Calculated properties

Compound	Symmetry	Theory	Rigidity modulus [GPa]	Modulus of elasticity in tension [GPa]	Lateral contraction ratio ν	Mass density [g/cm^3]	Bulk modulus [GPa]	Universal anisotropy
In5 Sc1 Y4	P4/mmm	DFT-r2SCAN	24.5	65.2	0.33	6.32	63.3	5.6
As1 N2 P1 Ti4	P-6m2	DFT-r2SCAN	130	321	0.23	5.41	199	0.27
Fe2 Ge1 La1 P1	I4mm	DFT-r2SCAN	56.3	139	0.24	6.78	82.4	1.7
Ga3 Ge2 La3 Ni1	P-62m	DFT-r2SCAN	31.1	81.5	0.31	6.90	70.9	3.0